DFT results

We ran DFT-PBEsol on TiPd3Si3Ge (Pm) and found that its heat of formation is -0.53 eV per atom.

When fcc Cu(110) surface (5.0 Å slab) is calculated with EAM (force field), the surface energy σ is 1.41 J/m^2. In the lab, Cu (Fm-3m) shows a mean surface energy of 1.65 J/m².